Simulation summary

- Y10Si17 (Imm2): r²SCAN ΔHf -0.7 eV per atom
- Mn3FeAs2 (Ibam): r²SCAN ΔHf -0.3 eV per atom